DFT results

Within optB88-vdW//rev-vdW-DF2, SiH$_3$SiH$_2$ on Si-terminated NbSi$_2$(10$\bar{1}$2) with 9.1 Cl atoms per nm² preadsorbed (simulation cell of 1.53 nm² in the surface plane) (remark: the same calculation in rev-vdW-DF2 missed its lab check on clean surfaces; the surface itself rearranges; the layer rearranges into a higher form than its reference, and a lower one may exist; an adsorbed state may be short-lived; the layer has a lower arrangement that the search missed; the search may have missed a lower arrangement of the layer; may include a further rebuilding of the surface) is found to have an E$_{form}$ using SiH$_4$ gas and H$_2$ gas as references of 0.11 eV.